DFT results

According to BEEF-vdW, a neutral vacant Lu site in a sheet of LuScS$_2$Br$_2$ (36-atom cell) (remark: doubtful: the moment doesn't fit the electron count, so bands are partly filled on this k-mesh) has a calculated maximum gap around the Fermi energy of 1.930 eV and a calculated electronic gap between occupied and empty levels of 0.000 eV.

According to HSEsol, a freestanding sheet of LiH$_2$N has a calculated maximum gap around the Fermi energy of 4.138 eV and a calculated electronic gap between occupied and empty levels of 4.138 eV.

At the HSE06 level, Ta replacing Zr in zirconium molybdate (ZrMo$_2$O$_8$) (space group C2/m) (1 in 4) shows a calculated maximum gap around the Fermi energy of 4.039 eV and a calculated electronic gap between occupied and empty levels of 0.000 eV.

At the N12 level, Rh substituting for Sr in cubic SrTiO3 (space group Pm-3m) (1 in 8) (remark: doubtful: the cell's symmetry or starting geometry may have kept it from a lower structure) shows a calculated maximum gap around the Fermi energy of 0.996 eV and a calculated electronic gap between occupied and empty levels of 0.255 eV. Measurements on undoped SrTiO3 (Pm-3m) find a band gap of 3.2 eV (298 K).

According to r2SCAN, Sb replacing As in CdSnPAs (space group I2$_1$2$_1$2$_1$) (1 in 8) has a calculated maximum gap around the Fermi energy of 0.316 eV and a calculated electronic gap between occupied and empty levels of 0.316 eV.

According to HSE06, Ag substituting for Ti in tetragonal PbTiO3 (space group P4mm) (1 in 8) has a calculated maximum gap around the Fermi energy of 1.992 eV and a calculated electronic gap between occupied and empty levels of 0.000 eV.

According to HSE03+SOC, a neutral Sn-on-Pt antisite (site 1 of 2) in a sheet of SnPt3S8 (36-atom cell) has a calculated maximum gap around the Fermi energy of 2.325 eV and a calculated electronic gap between occupied and empty levels of 2.325 eV.

According to r²SCAN+rVV10, Sb replacing vanadium in Ta$_2$VO$_6$ (space group P4$_2$/mnm) (1 in 4) (remark: not the ground state; doubtful: the moment doesn't fit the electron count, so bands are partly filled on this k-mesh) has a calculated maximum gap around the Fermi energy of 0.443 eV and a calculated electronic gap between occupied and empty levels of 0.000 eV.